DFT results

RPBE run on single Mo adatom on Co(0001) with Pt in a quarter of its top layer (remark: functionals disagree on its spin; the added element's arrangement is assumed) finished: shortest distance to an Co atom at the transition state of the lowest-barrier hop = 2.15 angstrom, height h at the TS of the most favorable hop, above the top atom of the clean surface = 1.62 angstrom, Bader charge at the transition state of the lowest-barrier hop = 0.56 e, magnitude of the Hirshfeld atomic spin population N↑ − N↓ of the adatom at the easiest hop's saddle point = 2.52 μB
PBEsol run on a single Ru adatom on one layer of pseudomorphic Co on Rh(111) (remark: it's partly embedded in the top layer; functionals disagree on its spin; the added element's arrangement is assumed) finished: shortest distance to an Co atom at the most stable adsorption site = 2.22 angstrom, height h at the preferred adsorption site, above the top atom of the clean surface = 0.65 angstrom, q_Bader at the most stable adsorption site = -0.10 e, absolute Hirshfeld spin moment of the adatom at its most stable site = 0.29 μB
PBEsol run on single Mo adatom on Cu(111) covered by one pseudomorphic Co layer (remark: the added element's arrangement is assumed) finished: shortest distance to an Co atom at the most stable adsorption site = 2.16 angstrom, height h at the preferred adsorption site, above the top atom of the clean surface = 1.40 angstrom, q_Bader at the most stable adsorption site = 0.47 e, absolute Hirshfeld spin moment of the adatom at its most stable site = 0.53 μB, E_hcp − E_fcc = -0.251 eV
PBEsol run on a single Ru adatom on W(110) with Co in a quarter of its top layer (remark: the added element's arrangement is assumed) finished: shortest distance to an Co atom at the most stable adsorption site = 2.37 angstrom, height h at the preferred adsorption site, above the top atom of the clean surface = 1.52 angstrom, q_Bader at the most stable adsorption site = -0.51 e, absolute Hirshfeld spin moment of the adatom at its most stable site = 0.13 μB